the gas-phase protolysis Ir(Me-amd)(CO)2 + HI → IrI(CO)2 + HMe-amd, HMe-amd: N,N'-dimethylacetamidine, Me-amd: N,N'-dimethylacetamidinate; ωB97X-D3(BJ); length of the newly formed Ir–I bond in the first product 2.52 angstrom; Mayer bond order of the new Ir-I bond in the first product 1.04; net atomic charge of Ir in the first product by Hirshfeld partitioning 0.05 e; H-N distance (new bond, second product) 1.00 angstrom; Mayer bond order (MBO) of the newly formed H–N bond in the second product 0.97